Simulation summary

1. aqueous [Ba(C5H7O2)(H2O)7]⁺, distorted capped square antiprismatic, singlet, ligand bound by 2 carbonyl O; ligand, in any protonation state: acetylacetonate: ωB97M-V/SMD//B3LYP-D4 with no outer waters Wiberg bond order from Ba to the ligand's carbonyl O 0.05, largest Ba–water Wiberg bond order 0.04